* Ag4In4S6TeSe (P1): optB88-vdW harmonic average of the effective mass of holes over crystal directions 0.196 m₀
* C6H4F8N2O6 (No. 2), -1.5% strain along [100], no Poisson relaxation: r2SCAN+D3(BJ) (remark: doubtful) harmonic average of the effective mass of holes over crystal directions 5.750 m₀